orthorhombic Gd₂Mn₂Ni₅Cu₃ (Cmcm), transition: Curie | r²SCAN+U linear response | mean-field TC from linear-response exchange parameters 792 K | Weiss constant θ from linear-response Jij -168 K | width of the magnon spectrum calculated by linear response 154 meV | linear-response spin-wave stiffness constant 700 meV Å²